Computed values

Compound  Symmetry  System  Method  Surface formation energy [J/m^2]
rhombohedral NbW8  R-3  (5-4-13) facet  r²SCAN  3.63
Fe3Co4Al  P4/mmm  (113) surface  RPBE  2.25
orthorhombic CsTaWO6  Imma  (101) facet  r²SCAN  0.95
monoclinic Mg2MnNb2O8  C2/c  (111) facet  r²SCAN  1.22
rhombohedral Bi2SbSe  R-3m  (10-14) facet  r2SCAN+rVV10  0.41
hexagonal YScAl  P63/mmc  (11-23) facet  r²SCAN  1.27
orthorhombic Zr3GeSi  Cmmm  (310) facet  r²SCAN  2.15
O3-NaRhO2  -  (10-14) facet  r²SCAN  1.20
orthorhombic PtAg2Se  Cmcm  (110) facet  RPBE  0.26
NaAl12  I4/mmm  (101) surface  r²SCAN  0.80
orthorhombic BaNpO4  Pbcm  (101) facet  r²SCAN  0.83
MnCoGe  P63mc  (0001) surface  r²SCAN  1.32